DFT results

[PBE] Sn3GeO8 (space group I-42m, no. 121) (remark: doubtful: it includes the strain energy of another functional's geometry): formation enthalpy = -1.52 eV atom⁻¹
[PBE] InAuSb2 (space group R3m, no. 160), at the lattice parameters of InGaSb2: electronic DOS in a window of about ±0.2 eV centered on the Fermi energy = 0.666 states/eV per atom, average Fermi velocity = 5.666 10⁵ m/s